{"formula": "HoErCF2", "sg": "P3m1", "xc": "DFT-r2SCAN", "remark": "4f levels left out", "calculated band gap [eV]": 1.44}
{"formula": "rhombohedral PuU3Tl4Se8", "sg": "No. 166", "xc": "r2SCAN+rVV10", "calculated band gap [eV]": 0.00}
{"formula": "trigonal GaCu2Ac3O9", "sg": "No. 164", "xc": "DFT-r2SCAN", "calculated band gap [eV]": 0.31}
{"formula": "tetragonal K2N3I", "sg": "No. 127", "xc": "DFT-HSE06", "calculated band gap [eV]": 5.08}
{"formula": "orthorhombic RhAsO4", "sg": "No. 65", "xc": "DFT-HSE06", "calculated band gap [eV]": 0.73}
{"formula": "La6ScIn", "sg": "P4/mmm", "xc": "DFT-r2SCAN", "calculated band gap [eV]": 0.00}
{"formula": "orthorhombic RuNpSbH2", "sg": "No. 63", "xc": "DFT-HSE06", "calculated band gap [eV]": 0.00}
{"formula": "C18H32N8O6PtS4", "sg": "P-1", "xc": "DFT-HSE06", "calculated band gap [eV]": 1.99}
{"formula": "NaTlI2", "sg": "R-3m", "xc": "r2SCAN+rVV10", "calculated band gap [eV]": 2.90}
{"formula": "monoclinic Sc6GeSe2S3", "sg": "No. 12", "xc": "DFT-r2SCAN", "calculated band gap [eV]": 0.00}
{"formula": "monoclinic C20H12N6O2", "sg": "No. 14", "xc": "r2SCAN+rVV10", "calculated band gap [eV]": 2.46}
{"formula": "orthorhombic RhPbCsF6", "sg": "No. 74", "xc": "DFT-HSE06", "calculated band gap [eV]": 2.93}
{"formula": "monoclinic SnY6Se5", "sg": "No. 12", "xc": "DFT-HSE06", "calculated band gap [eV]": 0.00}
{"formula": "tetragonal CsAt2F", "sg": "No. 123", "xc": "DFT-HSE06", "calculated band gap [eV]": 1.51}
{"formula": "tetragonal Sn2InPt9", "sg": "No. 123", "xc": "DFT-r2SCAN", "calculated band gap [eV]": 0.00}
{"formula": "monoclinic CuRh3Ni2", "sg": "No. 15", "xc": "DFT-r2SCAN", "calculated band gap [eV]": 0.00}
{"formula": "LiNd4Ge4", "sg": "Pnma", "xc": "DFT-HSE06", "remark": "4f levels left out", "calculated band gap [eV]": 0.00}
{"formula": "monoclinic Sn2FeF6", "sg": "No. 14", "xc": "DFT-HSE06", "calculated band gap [eV]": 3.52}
{"formula": "orthorhombic Ru6Sc5Sb", "sg": "No. 71", "xc": "DFT-HSE06", "calculated band gap [eV]": 0.00}
{"formula": "Y2Ga2Al3", "sg": "C2/m", "xc": "DFT-r2SCAN", "calculated band gap [eV]": 0.00}
{"formula": "monoclinic AgVO5As", "sg": "No. 15", "xc": "DFT-HSE06", "calculated band gap [eV]": 1.82}
{"formula": "Ag2CuCdCl6", "sg": "P1", "xc": "DFT-HSE06", "calculated band gap [eV]": 1.92}
{"formula": "monoclinic TlP2IO8", "sg": "No. 12", "xc": "DFT-HSE06", "calculated band gap [eV]": 3.54}
{"formula": "MgV5O12", "sg": "P1", "xc": "DFT-HSE06", "calculated band gap [eV]": 2.07}
{"formula": "tetragonal Th2Li2As3O", "sg": "No. 129", "xc": "DFT-HSE06", "calculated band gap [eV]": 0.00}
{"formula": "monoclinic In2TlLi3O6", "sg": "No. 12", "xc": "DFT-HSE06", "calculated band gap [eV]": 3.03}
{"formula": "rhombohedral Sc4CuYS8", "sg": "No. 160", "xc": "DFT-r2SCAN", "calculated band gap [eV]": 1.25}
{"formula": "triclinic WDyO4Br", "sg": "No. 2", "xc": "DFT-HSE06", "remark": "4f levels left out", "calculated band gap [eV]": 3.70}
{"formula": "tetragonal MgAg2GeS4", "sg": "No. 82", "xc": "DFT-HSE06", "calculated band gap [eV]": 2.43}
{"formula": "rhombohedral Gd7O12", "sg": "No. 148", "xc": "DFT-HSE06", "calculated band gap [eV]": 0.00}
{"formula": "monoclinic TiCrYO6", "sg": "No. 9", "xc": "DFT-HSE06", "calculated band gap [eV]": 2.28}
{"formula": "cubic Ca3AsBr3", "sg": "No. 221", "xc": "DFT-HSE06", "calculated band gap [eV]": 2.49}